| Compound | Symmetry | System | Functional | Remark | Isotropic hyperfine parameter a for ¹¹B [MHz] | Dipolar hyperfine coupling T of ¹¹B (A∥ = a$_{iso}$ + 2T) [MHz] |
|---|---|---|---|---|---|---|
| BN | F-43m, #216 | H$_{\mathrm{i}}$–V$_{\mathrm{N}}$, charge +1, spin 1/2, about C3v symmetry, nucleus: B with 1 H at 1.22 Å and 3 N at 1.54 Å, 1.22 Å from the atom with the most spin | r2SCAN on HSE06 geometries | in a test radical the isotropic part was over 25% off the all-electron value | 157 | 20.2 |